Simulation summary

1. Cs<sub>2</sub>H<sub>4</sub>AsPO<sub>8</sub> [Pm, No. 6]: B3LYP (remark: doubtful: it includes the strain energy of another functional's geometry) mixing energy relative to CsH<sub>2</sub>AsO<sub>4</sub> and CsH<sub>2</sub>PO<sub>4</sub> in the P21/m structure 2.307 meV/atom